First-principles data

## tetragonal SmSF (space group P4/nmm)
DFT-r2SCAN results
elastic constant (C11): 188 GPa
elastic constant (C12): 73.3 GPa
elastic constant (C13): 79.7 GPa
elastic constant (C33): 168 GPa
elastic constant (C44): 58.4 GPa
elastic constant (C66): 74.9 GPa

## SmB6O8[B(OH)3](OH)5 (space group P-1)
r²SCAN+rVV10 results
hole mass (at 16° from the normal to the bc plane): 4.3 m_e
hole mass (at 13° from b): 16 m_e